Crystal	Symmetry	Case	Functional	Surface energy γ [J m-2]
TaWO4	Cmmm	(111) surface, ending in 2 O over TaW	r2SCAN+U	1.56
β-K2SO4-type dibarium silicate	-	(0 0 1) face, terminated by Ba over 2 O	r2SCAN	0.66
selenium(IV) oxide (SeO2)	P212121	(0 1 1) face, terminated by O over Se, O and O	r2SCAN+rVV10	0.27
AlPO4·2H2O	P21/c	(0 0 1) face, terminated by half a layer of H over O, H, O, O, PH, AlO, O, H, O and OH	r2SCAN	0.44
Zr3P	P42/n	(0 0 1) face, terminated by Zr (out of ZrP) over P (out of ZrP), Zr, Zr, Zr, Zr, ZrP, ZrP and Zr	r2SCAN	1.87
LiSmGe	P-62m	(10-10) face, terminated by Sm over Ge	r2SCAN	1.25
phosphophyllite (Zn2Fe(PO4)2·4H2O)	-	(1 0 -1) face, terminated by H over half a layer of H and H	r2SCAN+U	0.38
SrCuV2O7	Pnma	(1 0 0) face, terminated by Sr over 2 O	r2SCAN	0.48
As2Se2S	C2/m	(1 0 0) face, terminated by Se over As	r2SCAN+rVV10	0.20
Ba2Zn2Bi2O	P63/mmc	(10-11) face, terminated by half a layer of BaZn2 over O	r2SCAN+rVV10	0.84
FeAlSi2	Cmcm	(1 1 1) face, terminated by Si over Al	r2SCAN	1.51
La3AgSiS7	P63	(11-20) face, terminated by half a layer of Ag2Si2S2 over S	r2SCAN	0.83
Ta3Si2	P4/mbm	(1 1 0) face, terminated by half a layer of Ta2Si2 over Si	r2SCAN	2.54
L21 Ru2MnGa	-	(1 1 0) face, terminated by Ru2MnGa over Ru2MnGa	r2SCAN	2.44
CdBeTe2	Pmc21	(1 1 0) face, terminated by CdBeTe over Te	r2SCAN+rVV10	0.36
CaPd4Ag	F-43m	(110) surface, ending in half a plane of Pd over CaPd2Ag	r2SCAN	1.34
red zinc diphosphide	-	(0 0 1) face, terminated by Zn over P	r2SCAN	0.62
digallium pentatelluride (Ga2Te5)	I4/m	(1 0 1) face, terminated by Te over Ga	r2SCAN+rVV10	0.42
Ba2IrO5	Pnma	(1 0 0) face, terminated by Ba (out of BaIr) over 2 O, O, Ir (out of BaIr) and BaO	r2SCAN	0.68
SrMg2Bi2	P-3m1	(0001) surface, ending in Mg over Bi	r2SCAN+rVV10	0.63
CuMnCrO4	Imma	(0 1 1) face, terminated by half a layer of Mn over Cu	r2SCAN	1.37
TaNb5	Cmmm	(110) surface, ending in half a plane of Nb over Nb, Nb and Ta	r2SCAN	2.53
Ca2MgRuO6	P21/c	(0 1 0) face, terminated by O over O	r2SCAN	1.07
AuSn	P21/m	(1 0 0) face, terminated by Sn over Au	r2SCAN	0.61